First-principles data

| compound | space group | system | theory | remark | result |
|---|---|---|---|---|---|
| Pt₄TeS₃ | I4̄2m, No. 121 | - | LDA | doubtful: the cell and its end members may not have kept one structure | mixing enthalpy with respect to P42/mmc PtS and P42/mmc PtTe 99.55 meV atom⁻¹ |
| discandium carbide | R3̄m, No. 166 | constrained to the Y₂C lattice | PBEsol | - | (ρλ)_ab 11.09 10⁻¹⁶ Ω m²; ρλ figure of merit for c-axis transport 100.7 10⁻¹⁶ Ω m² |
| SnInAu | P4/nmm, No. 129 | - | LDA | - | density of electronic states g(E) within roughly 0.2 eV on either side of the Fermi level 0.398 states/eV per atom |
| WC-type tungsten mononitride | - | constrained to the WC lattice | PBEsol | - | mean nearest-neighbor separation 2.191 Å; average distance from the N site to its 6 nearest neighbors 2.191 Å |